Simulation summary

compound	space group	theory	arithmetic mean of the Voigt and Reuss shear moduli [GPa]	modulus of elasticity (Hill average) [GPa]	C11 [GPa]	C12 [GPa]	C13 [GPa]	C33 [GPa]
B2HfV	P4/mmm	SevenNet-0 (machine-learned potential)	96.10	249.7	341.7	216.6	59.60	509.9